| Formula | Space group | Method | Bulk modulus [GPa] |
|---|---|---|---|
| NaLi₂In₆ | Immm | r²SCAN | 36 |